{"formula": "Ge4SiC3", "sg": "Pmm2, no. 25", "case": "at 2 gigapascals", "xc": "r2SCANh", "computed E_gap [eV]": 0.60}
{"formula": "BaLa2CuS5", "sg": "I4/mcm", "xc": "PET-OMat-S (machine-learned potential)", "bulk elastic modulus [GPa]": 58}
{"formula": "AgCu7", "sg": "Fm-3m, no. 225", "xc": "GFN1-xTB (tight binding)", "remark": "without LO-TO splitting", "highest Γ-point phonon frequency [cm-1]": 185}
{"formula": "C4H7BrINS2", "sg": "Cc, no. 9", "xc": "DFT-HSE06", "formation energy [eV atom⁻¹]": -0.16}
{"formula": "Ti3Ru3GeSi2", "sg": "P-62m, no. 189", "xc": "DFT-PBEsol", "remark": "without LO-TO splitting", "highest Γ-point phonon frequency [cm-1]": 419}
{"formula": "C2H3AuClN", "sg": "P2_1/m, no. 11", "case": "at 2 gigapascals", "xc": "rVV10", "computed minimum direct band gap [eV]": 3.087}
{"formula": "Pb4Fe3O8F", "sg": "P4/mmm, no. 123", "case": "at 3 gigapascals", "xc": "PBEsol+DMFT", "largest long-lived d-shell local moment in the paramagnetic state [μB]": 4.665, "maximum short-time (τ = 0) d-shell moment [μB]": 4.696}
{"formula": "In4AlN4As", "sg": "I-4m2, no. 119", "xc": "TPSS", "computed E_gap [eV]": 0.00}
{"formula": "InSnTe", "sg": "R-3m, no. 166", "xc": "DFT (LDA)", "volume [Å³ per atom]": 34.5}
{"formula": "Nb2MoRu4Ag", "sg": "P4/mmm, no. 123", "case": "(001) biaxial strain, ε∥ = -3%, ε⊥ = 0", "xc": "rMS-RPBEl", "mean density of states in a window of roughly ±0.2 eV centred on EF [states/eV per atom]": 0.732, "E(ε) − E(0) [meV atom⁻¹]": 49.29, "mean in-plane stress (negative in compression) [GPa]": -17.84}
{"formula": "NbNiNO", "sg": "P4/nmm", "xc": "BEEF-vdW", "mean density of states in a window of roughly ±0.2 eV centred on EF [states/eV per atom]": 0.525}
{"formula": "Au8Ge", "sg": "I4/mmm, no. 139", "xc": "DFT-r2SCAN", "isotropic shear modulus μ (Hill approximation) [GPa]": 9.11, "E_Hill [GPa]": 26.74, "elastic stiffness constant C11 [GPa]": 142.5, "elastic stiffness constant C12 [GPa]": 136.4, "elastic stiffness constant C13 [GPa]": 136.2, "elastic stiffness constant C33 [GPa]": 150.8}
{"formula": "MgTi3Ni4", "sg": "R-3m, no. 166", "xc": "DFT-r2SCAN", "formation energy [eV atom⁻¹]": -0.33}
{"formula": "Cd6S2Se3Te", "sg": "Pm, no. 6", "xc": "DFT-r2SCAN", "conduction-band effective mass [m₀]": 0.11}
{"formula": "Nb2MoAl", "sg": "Pm-3m, no. 221", "xc": "MS1", "mean density of states in a window of roughly ±0.4 eV centred on EF [states/eV per atom]": 0.750, "E − E(Fm-3m ordering) [meV atom⁻¹]": -46.01}
{"formula": "Pt3Ni2CuAl6", "sg": "Cmmm, no. 65", "case": "under biaxial strain of -0.75% in the (001) plane", "xc": "PET-OMat-S (machine-learned potential)", "volume [Å³ per atom]": 13.7}
{"formula": "YPd4Cu2Si", "sg": "R-3m, no. 166", "case": "under biaxial strain of +0.75% in the (0001) plane", "xc": "r2SCAN+D3(BJ)-ATM+SOC", "volume [Å³ per atom]": 15.2}
{"formula": "MoPd5Si4", "sg": "P4/mmm", "xc": "MACE-MPA-0 (machine-learned potential)", "remark": "without LO-TO splitting", "highest Γ-point phonon frequency [cm-1]": 274}
{"formula": "FeSi-type CrSi", "xc": "MN12-SX", "mean density of states in a window of roughly ±0.2 eV centred on EF [states/eV per atom]": 0.427}
{"formula": "C2HCl5", "sg": "Pnma, no. 62", "case": "at 1 gigapascals", "xc": "HSE06+D3", "computed minimum direct band gap [eV]": 6.251}
{"formula": "CsHg2AlTe4", "sg": "I222, no. 23", "xc": "DFT-r2SCAN", "formation energy [eV atom⁻¹]": -0.59}
{"formula": "Hf3Zr2N4", "sg": "C2/m, no. 12", "case": "at 5 gigapascals", "xc": "DFT-r2SCAN", "longest center-to-vertex distance in the Hf coordination polyhedron [Å]": 2.270, "volumetric strain [%]": -2.042}
{"formula": "C12H8O4S4", "sg": "C222_1, no. 20", "case": "under biaxial strain of -1.2% in the (001) plane", "xc": "r2SCAN+D3(BJ)-ATM", "computed E_gap [eV]": 1.60}
{"formula": "NiAu4", "sg": "I4/mmm, no. 139", "xc": "MS0", "mean density of states in a window of roughly ±0.2 eV centred on EF [states/eV per atom]": 0.619}